{"compound": "Cu3P2", "space_group": "P42/nmc", "method": "MACE-MPA-0 (machine-learned potential)", "lowest optical phonon at the zone centre (negative if imaginary) [cm⁻¹]": 67.29}
{"compound": "AlIn3ScN5", "space_group": "Imm2", "method": "DFT-PBEsol", "lowest optical phonon at the zone centre (negative if imaginary) [cm⁻¹]": 79.64}
{"compound": "NbZrHfSe6", "space_group": "P3m1", "method": "PET-OMat-S (machine-learned potential)", "remark": "doubtful: it relaxed to a cell whose proportions differ from the given one's by over 8%", "lowest optical phonon at the zone centre (negative if imaginary) [cm⁻¹]": 44.28}
{"compound": "SnSc3C2", "space_group": "P63/mmc", "method": "DFT-PBEsol", "lowest optical phonon at the zone centre (negative if imaginary) [cm⁻¹]": 49.51}
{"compound": "NpAl3", "space_group": "Pm-3m", "system": "+1.5% uniaxial strain along [110]", "method": "DFT-PBEsol", "remark": "not the ground state", "lowest optical phonon at the zone centre (negative if imaginary) [cm⁻¹]": 179.3}
{"compound": "CuPt4Co3", "space_group": "P4/mmm", "method": "DFT-PBEsol", "lowest optical phonon at the zone centre (negative if imaginary) [cm⁻¹]": 55.73}
{"compound": "aluminum monoselenide", "system": "free-standing 2D crystal, both in-plane lattice constants changed by +2%", "method": "rev-vdW-DF2", "lowest optical phonon at the zone centre (negative if imaginary) [cm⁻¹]": 60.70}
{"compound": "PtBaSi3", "space_group": "I4mm", "system": "-4.5% biaxial strain parallel to (001), zero out-of-plane strain", "method": "PET-OMAD-S (machine-learned potential)", "lowest optical phonon at the zone centre (negative if imaginary) [cm⁻¹]": 130.0}
{"compound": "Cu2NiSn", "space_group": "P4/nmm", "method": "DFT-PBEsol", "lowest optical phonon at the zone centre (negative if imaginary) [cm⁻¹]": 96.24}
{"compound": "Ni2Co2Fe", "space_group": "R3m", "method": "DFT-PBEsol", "lowest optical phonon at the zone centre (negative if imaginary) [cm⁻¹]": 75.33}
{"compound": "aluminum phosphide", "space_group": "P63/mmc", "method": "DFT-HSE06", "lowest optical phonon at the zone centre (negative if imaginary) [cm⁻¹]": -300.9}
{"compound": "VTiCSi", "space_group": "P-3m1", "method": "HSE12s", "lowest optical phonon at the zone centre (negative if imaginary) [cm⁻¹]": 137.2}
{"compound": "Hf5TaO12", "space_group": "C2/m", "method": "PET-OMat-S (machine-learned potential)", "lowest optical phonon at the zone centre (negative if imaginary) [cm⁻¹]": 69.26}
{"compound": "Pt2YGe2", "space_group": "P4/nmm", "system": "P = 12 GPa", "method": "DFT-PBEsol", "lowest optical phonon at the zone centre (negative if imaginary) [cm⁻¹]": 59.25}
{"compound": "Zn2Cd3Se3Te2", "space_group": "Cm", "method": "PET-OMat-S (machine-learned potential)", "lowest optical phonon at the zone centre (negative if imaginary) [cm⁻¹]": 33.67}
{"compound": "C12H11Cl3CoN6", "space_group": "P-1", "system": "P = 3 GPa", "method": "r2SCAN+D3(BJ)", "lowest optical phonon at the zone centre (negative if imaginary) [cm⁻¹]": 29.46}